Computed values

We ran r2SCAN meta-GGA on K2Cu2Cd(CN)6 (C2/m, monoclinic) and found that its calculated bandgap is 3.0 eV.
We ran r2SCAN+rVV10 on CsBa2Br4Cl (I4/mcm, tetragonal) and found that its calculated bandgap is 4.7 eV.